Computed values

r2SCAN predicts that Pb at the bcc Mo Σ5 (210)[001] symmetric tilt GB (most favorable segregation site, 1 solute per 0.89 nm²) has a minimum Pb-Mo distance from the solute of 2.90 Å, a QTAIM charge of the Pb solute of -0.35 e and a Voronoi polyhedral volume of the Pb solute atom of 19.7 Å³.
r2SCAN predicts that C on N's site next to Ga on Al's site in wurtzite AlN [P63mc] (in its lowest form at each charge) (remark: not checked against measurements) has a V_rel (q = 0) of 5.5 Å³, a slope of the defect formation energy versus biaxial strain in the (001) plane (tensile positive) for charge state 0 of -154 meV/%, a minimum ∂E_form/∂ε over orientations, uniaxial tension along [100] with lateral relaxation, charge state 0 of -63 meV/% and a strain derivative of the defect formation energy for uniaxial stress along [100] (tensile strain positive), charge state 0, maximum over defect orientations of -51 meV/%.
r²SCAN ΔSCF on r²SCAN+rVV10 geometries gives a surface Zn atom (bonded to 3 O, and to Cl of the adsorbate; level with the adsorbate-free surface's top heavy atom; one of 3 alike) beside the adsorbed product of the step SiCl3* → SiCl2* + Cl* (earlier: Si2Cl6 dissociates at its bond to SiCl3; SiCl3 = trichlorosilyl) on bare wurtzite ZnO(10-10) (coverage 0.75 per nm²) (remark: its lab check passed, but had no case like this; the product may have lower forms) a ΔBE(Zn 2p3/2) vs. the substrate peak of 0.25 eV, an initial-state component of the Zn 2p3/2 binding energy shift with respect to the substrate line of 0.17 eV and a screening component of the substrate-referenced zinc 2p3/2 binding-energy shift of 0.08 eV.
r²SCAN with a full core hole gives an O atom (neighbours Ga at 1.87 Å (which has 4 O), Ga at 2.06 Å (5 O), In at 2.12 Å (6 O)) in amorphous In-Ga oxide (In:Ga = 1:5) (defect-free, quenched sample 4, 1 eV broadening, energy scale calibrated to ZnO's measured peak) (remark: not checked against measurements; a learned potential made the glass) an O K-edge XANES peak height (absolute cross section, peak 1 of 3) of 1.19 Mb, an O K-edge XAS peak cross-section (peak 2 of 3) of 0.65 Mb and an absolute height of the 3rd of 3 oxygen K-edge absorption peaks of 0.79 Mb.
PBE0-D3(BJ)/SMD//B3LYP-D4 predicts that Ge–Ge bond oxidation in Ge(GeH3)(OH)F-GeH3 (a germanium cluster model) by H2O2 in aqueous solution (extra explicit H2O: 3, etchant: 1 mol/L, reaction type: multistep oxidation) (remark: this method missed its lab check; the change with temperature is unreliable; ωB97M-V's barriers for Ge and SiGe are far above those from measured etch rates) has a log10 of the Eyring rate constant per bond (s⁻¹) at 80 °C and 1 M etchant of -4.3.
HSE06 predicts that lanthanum substituting for hafnium in HfSiO4 (hafnium silicate) [I41/amd, no. 141] (spin magnetic moments of 2 and 1 μB in charge states +1 and 0, respectively) has a configuration coordinate displacement ΔQ for the +1/0 transition of 3.72 amu^½ Å and a largest atomic displacement between the +1 and 0 charge states of 0.44 Å.
r2SCAN predicts that Mg on Ga's site next to Si on Ga's site in zinc-blende GaAs [F-43m] (charge 0, Cs symmetry, local vibrational mode: the 6th highest of 6, mainly a stretch of As-Mg) has a fraction of the mode's kinetic energy localized on the defect's Mg atom of 0.73, a mode kinetic energy fraction on As at 2.35 Å from the defect's Si of 0.16, a mode kinetic energy fraction on As at 2.53 Å from the defect's Mg of 0.02, a mode kinetic energy fraction on As at 2.52 Å from the defect Mg atom (higher value of 2 such neighbors) of 0.02, a mode kinetic energy fraction on As at 2.52 Å from the defect Mg atom (lower value of 2 such neighbors) of 0.02 and an angle between ⟨111⟩ and the displacement of the defect Mg atom of 2 degrees.
LDA gives monoclinic Hf0.25Zr0.75O2, space group P21/c, doped with aluminum (12.5% of cation sites) and containing 3.12% compensating oxygen vacancies (unstressed, disorder represented by a single Zr21Hf7Al4O62 quasirandom cell) (remark: not checked against measurements) a computed bandgap energy (counting any defect levels) of 3.65 eV.
ωB97M-V/SMD//B3LYP-D4 gives Sn–O bond breaking in Sn(OH)3–OIn(OH)2(H2O) by HF2⁻ (aq), a cluster model of oxides of In, Ga, Zn or Sn such as IGZO or ITO (3 added explicit waters, c(etchant) = 1 mol/L, via initial addition of the new group to the metal) (remark: this method missed its lab check; the metal has fewer neighbors than in many solids, so may react far more easily than its film; the metal may hold too few waters; ωB97M-V's barriers on metals are below measured ones; forms with a further bridge, which can be much lower, were left out) a Δ‡G at 25 °C (greatest increase from the reactants or any preceding local minimum) of 68.6 kJ mol⁻¹ and a log10 of the Eyring rate constant per bond (s⁻¹) at 25 °C and 1 M etchant of 0.8.
rev-vdW-DF2 predicts that atomic F on the Si-terminated C49-TiSi2(021) surface (axes a < c < b, 1.2 F atoms/nm², most stable site) (remark: the real surface would probably be partly covered by its own adatoms) has a maximal displacement magnitude among host atoms of 0.31 Å and a host deformation energy of 0.19 eV.
binary-encounter-Bethe (BEB) theory on Hartree-Fock orbitals with an ωB97M-V threshold predicts that gaseous GaMe3(NH3) (name: amminetrimethylgallium) (remark: this method missed its lab check) has a maximum of the total ionization cross section σ_ion(E) for electron collisions of 15.8 Å².
PBEsol gives the band of the umbrella of SiH3 bonded to O (mixed with the antisymmetric deformation of SiH3 bonded to O; one mode per cell) at the reacting site before the step O-H* + O-SiH3* → (O)2SiH2* + H2 (earlier: SiH3(NiPr2) binds at O-H and loses NiPr2 as HNiPr2) on amorphous InGaZnO4 with a surface OH density of 6.9 nm⁻² (lateral cell size 1.2 nm²) (remark: such values missed their lab check in r2SCAN+rVV10; one small patch, and a learned potential made the glass) a wave number (harmonic) of 926 1/cm.
LDA gives rutile TiO2 with 1 In for Ti and 1 interstitial Li in 16 formula units (lowest arrangement found, stress-free, space group P1, the ideal rutile cell's axes a ≤ b, single domain at 0 K and fixed strain) (remark: the same calculation in r2SCAN+rVV10 missed its lab check; the rutile cell can't hold a distortion that may lower it; undoped rutile TiO2 comes out much too soft) a lowest principal value of the static dielectric constant κ of 97.2, a second-largest principal static dielectric constant of 143 and a largest principal zero-frequency dielectric constant of 175.
HSE06 on r²SCAN geometries gives a Zn atom (bonded to 4 O; 2.19 Å from the defect) at an O vacancy (charge 0; the missing O was bonded to 1 In, 1 Ga and 1 Zn; nearest metals In at 1.8 Å, Ga at 2.0 Å, Zn at 2.2 Å, In at 3.3 Å and In at 3.5 Å) in amorphous In-Ga-Zn-O (In:Ga:Zn = 2:3:1) (remark: such values missed their lab check; a learned potential made the glass; includes a lasting rearrangement of the glass) a ⁶⁷Zn NQCC (C_Q) of -15.7 MHz.
HSE06 predicts that scandium substituting for hafnium in HfZrO4 (HZO) [Pc, no. 7] (polar orthorhombic phase, Hf and Zr in alternate (001) planes, charge 0, spin 1/2, about C1 symmetry, nucleus: O with 1 Hf at 2.02 Å, 1 Zr at 2.12 Å and 1 Sc at 2.16 Å, 2.69 Å from the atom with the most spin) (remark: a lower, rearranged state exists) has an oxygen-17 hyperfine interaction tensor eigenvalue closest to zero of 0.83 MHz, a ¹⁷O A-tensor eigenvalue of intermediate magnitude of 1.06 MHz, an oxygen-17 hyperfine interaction tensor eigenvalue farthest from zero of -20.6 MHz and a core spin-polarisation contribution to A_iso(¹⁷O) of 5.90 MHz.
r²SCAN+rVV10 predicts that one Ar atom in glassy Hf2Si2O5N2 (at one cell's bottleneck, in a ring of 1 Hf, 5 Si, 4 N and 2 O atoms, centred 2.06 Å from the nearest atom of the undisturbed glass, closest contact Ar to O 2.43 Å, at the transition state) (remark: a learned potential made the glass) has a Bader charge on Ar of -0.04 e, a max. atomic displ. (host atoms) of 0.38 Å and a strain energy stored in the glass of 1.06 eV.
r²SCAN + Boltzmann transport with a constant mean free path predicts that Co2PdTa4Se12 [C2/m, no. 12] (after r2SCAN structural relaxation, unit cell with b < a < c) (remark: this method missed its lab check; without dispersion, so weakly bound layers or chains may lie too far apart; its Fermi surface is small, so slight doping could change this greatly; may not be converged; the bands' parts of the mean Hall coefficient nearly cancel, so unequal scattering could change even its sign; so anisotropic that a polycrystal's value can lie far from the mean; numerically unsure, as it hardly conducts in one direction) has a directional mean of the ordinary Hall coefficient for ωcτ ≪ 1 at 295 K (RH < 0 for electrons) of -82.7 ×10⁻¹⁰ m³/C.
r²SCAN+rVV10 predicts that scandium substituting for magnesium in MgZnSe2 [P-4m2, no. 115] (ordered phase of the alloy) has a no. of unpaired electrons for defect charge +1 of 0.0 and a no. of unpaired electrons for defect charge 0 of 1.
r²SCAN+rVV10 predicts that the etch step (*Ge)GeH3 + *Ge-H → *Ge + *Ge + GeH4(g) (GeH4 leaving, with a neighbour's H; once the site has reacted with 2 H2) on Ge(111), with one H on each top Ge atom (1.25 nm² cell) (remark: this method missed its lab check on barriers; may include the relief of strain in an etched pit) has a backward barrier from the surface-bound products of 0.42 eV.
HSE06 on r²SCAN geometries predicts that an In atom (bonded to 4 O at 2.04 to 2.10 Å) in amorphous In-Ga-Zn-O (In:Ga:Zn = 2:1:3) (undefected host, quenched structure no. 3) (remark: such values missed their lab check, which had only other elements; a learned potential made the glass) has a nuclear quadrupole interaction constant C_Q(¹¹⁵In) of -164 MHz.
B2GP-PLYP-D3(BJ)//ωB97X-D3(BJ) predicts that the gas-phase ion-pair formation e⁻ + Pt(vtms)(CO)2 → Pt(CO)2⁻ + SiMe3(vinyl)⁺ + e⁻ (vtms: vinyltrimethylsilane) (remark: not checked against measurements) has a thermochemical reaction threshold ΔE(0 K) of 9.67 eV.
PBEsol ΔSCF on r²SCAN geometries predicts that vanadium substituting for silicon neighboring gallium substituting for silicon in 4H-silicon carbide [P63mc, no. 186] (4H polytype, charge 0, on the Si site with 4 C at 1.89 to 1.90 Å and the Si site with 4 C at 1.88 to 1.89 Å, atom: V with 4 C at 1.87 to 1.94 Å, part of the defect) (remark: such values missed their lab check, which had only other elements; less sure, as charge may have moved towards the hole) has a core-level V 2p binding-energy shift relative to vanadium (V, not a vacancy) on Si's site at charge +1 of -0.51 eV.
r²SCAN on HSE06 geometries gives nickel substituting for zirconium in monoclinic zirconia (charge +2, spin 1, about C1 symmetry, nucleus: O with 3 Zr at 2.06 to 2.14 Å, 4.73 Å from the atom with the most spin) (remark: a lower, rearranged state exists; in a test radical the isotropic part was over 25% off the all-electron value) an isotropic ¹⁷O HFCC of -6.41 MHz and an anisotropic part b of the ¹⁷O hyperfine interaction (A∥ = a_iso + 2b) of -6.70 MHz.
r²SCAN ΔSCF on r²SCAN+rVV10 geometries gives a Hf atom (bonded to 4 Br, and to F of the surface) of intact adsorbed HfBr4 on β-Si3N4(0001):F,NH (6.0 and 6.0 nm⁻²) (θ = 0.67 nm⁻²) (remark: its lab check passed, but had no case like this; its calibration, in a metal, may not carry over; less sure for a transition metal in a compound) a binding energy Eb of the hafnium 4f7/2 level with respect to the vacuum level of the surface without adsorbates (calibrated to one measured line) of 22.87 eV.